DFT results

Ba₂GeSiP₄ (space group P4₁2₁2, #92); r2SCAN; computed band gap 1.04 eV
IrWSe5 (space group P-1); r²SCAN+rVV10; computed band gap 0.00 eV
BiOF (space group I4₁md, #109); DD-RSH-CAM with spin-orbit coupling; computed band gap 3.38 eV; vs experimental value: BiOF (P4/nmm): band gap 3.4 eV
Sr2TiSiO6 (space group I41/amd); HSE06; computed band gap 3.51 eV
Ga2CrO5 (space group Cc); r²SCAN+U; computed band gap 0.00 eV
W₄ON₅ (space group Cm, #8); HSE06; computed band gap 0.47 eV
Co₂TeBr₂ (space group I-4m2, #119); HSE06; computed band gap 2.28 eV
Y₂MoO₅ (space group P-1, #2); r2SCAN; computed band gap 1.29 eV
ilmenite NaBiO₃; HSE06; computed band gap 2.64 eV; vs experimental value: band gap 2.62 eV
CaCu (space group P6₃/mmc, #194), no spin; r2SCAN; computed band gap 0.00 eV
Zn₃ZrO₅ (space group Pc, #7), no spin; r2SCAN; computed band gap 2.09 eV
AlPO₄ (space group Pnma, #62); DD-RSH-CAM; computed band gap 10.49 eV; vs experimental value: AlPO4 (phase not stated): optical gap 8.1 eV
Tl(OH)3 (space group R-3); r²SCAN+rVV10; computed band gap 1.20 eV
MgSiO₃ (space group P6₃/mmc, #194); HSE06; computed band gap 4.94 eV; vs experimental value: MgSiO3 (enstatite, Pbca): band gap 8.8 eV (300 K, normal-incidence specular reflectance)
Si₃PCl (space group Pca2₁, #29); HSE06; computed band gap 2.41 eV
Ti₂Ta₄VCr₁₁ (space group P-3m1, #164); r2SCAN; computed band gap 0.00 eV